Computed values

* Sr3AgO4 [P4/mmm]: r2SCAN DOS at E_F 0.10 per eV per atom